DFT results

Within DFT-PBE, an isolated sheet of SnGeTe3Se is found to have a mean nearest-neighbour distance of 2.770 angstrom, a thickness between the outermost atoms of 3.643 angstrom, a lattice parameter a of 3.940 angstrom, a cell length b of 6.775 angstrom, an average distance from Se to its 3 nearest neighbors of 2.689 angstrom and an average distance from Te to its 3 nearest neighbors of 2.908 angstrom.
Within DFT-PBEsol, the AuCuAl4 (110) surface (Cmme) (4.4 Å thin film) is found to have a mean nearest-neighbour distance of 2.525 angstrom, a height difference between the highest and lowest nuclei in the film of 2.802 angstrom and a minimum interatomic distance of 2.462 angstrom.
A (001) surface slab of Ba2SnO4 (thickness of about 13 Å, with substitution of the outermost Ba by Pb) was studied in DFT (LDA), where its mean nearest-neighbour distance equals 2.202 angstrom and its dNN between a substituted site and the rest of the film equals 2.722 angstrom.
Within DFT-PBEsol, a (111) surface slab of IrSi2 (thickness of about 10 Å, with substitution of the outermost Si by Ge) is found to have a mean nearest-neighbour distance of 2.438 angstrom, a thickness between the outermost atoms of 8.375 angstrom and a dNN between a substituted site and the rest of the film of 2.479 angstrom.
the RuNiGeSi (001) surface (P2_1) (9.3 Å thin film) was studied in DFT-PBEsol, where its mean nearest-neighbour distance equals 2.353 angstrom, its height difference between the highest and lowest nuclei in the film equals 8.451 angstrom and its minimum interatomic distance equals 2.285 angstrom.
A (100) film of IrSi (about 8 Å thick, with Al for the outermost Si) was studied in DFT-PBE, where its mean nearest-neighbour distance equals 2.427 angstrom, its thickness between the outermost atoms equals 7.593 angstrom and its dNN between a substituted site and the rest of the film equals 2.493 angstrom.
Within DFT-PBEsol, the rutile GeO2 (001) surface (5.8 Å thin film) is found to have a mean nearest-neighbour distance of 1.799 angstrom, a height difference between the highest and lowest nuclei in the film of 5.740 angstrom and a minimum interatomic distance of 1.798 angstrom.
the GaAlNAs (11-20) surface (P3m1) (7.2 Å thin film) was studied in DFT-PBE, where its mean nearest-neighbour distance equals 2.014 angstrom, its height difference between the highest and lowest nuclei in the film equals 6.690 angstrom and its minimum interatomic distance equals 1.815 angstrom.
The (100) surface of RhCuAl4 (I422) (6.0 Å film) was studied in DFT-PBEsol, where its mean nearest-neighbour distance equals 2.462 angstrom, its height difference between the highest and lowest nuclei in the film equals 4.712 angstrom and its minimum interatomic distance equals 2.437 angstrom.
Within DFT-PBEsol, a (001) surface slab of In2Sn (~7 Å slab cut parallel to {110} of the tetragonal parent structure, with Ga occupying the outermost In sites) is found to have a mean nearest-neighbour distance of 3.037 angstrom, a thickness between the outermost atoms of 4.234 angstrom and a dNN between a substituted site and the rest of the film of 3.037 angstrom.
Within DFT-PBEsol, the MnP (001) surface (Pnma) (5.8 Å thin film) (remark: doubtful) is found to have a mean nearest-neighbour distance of 2.226 angstrom, a height difference between the highest and lowest nuclei in the film of 5.067 angstrom and a minimum interatomic distance of 2.214 angstrom.
the L10 NiPt (110) surface (7.7 Å thin film) was studied in DFT-PBE, where its mean nearest-neighbour distance equals 2.592 angstrom, its height difference between the highest and lowest nuclei in the film equals 5.704 angstrom and its minimum interatomic distance equals 2.579 angstrom.